First-principles data

With r2SCAN, we obtain for monoclinic Ba2Zn3Si4 (barium zinc silicide) [C2/m] a Ba 5p electron count per atom (filled states) of 6.0, a DOS-weighted average of E − EF over occupied Ba 5p states of -13.65 eV, a Zn 3d electron count per atom (filled states) of 10, a DOS-weighted average of E − EF over occupied Zn 3d states of -7.76 eV, a Si 3p electron count per atom (filled states) of 3.7 and a DOS-weighted average of E − EF over occupied Si 3p states of -3.20 eV.

Calculations on triclinic PbAsF5 [P1] with r2SCAN shifted to the HSE06 gap yield an index of refraction at 589 nm along a principal axis tilted 29° from a of 1.72, a n(589 nm) at 27° from the b axis of 1.75 and a refractive index at 589 nm at 26° to the c axis of 1.80.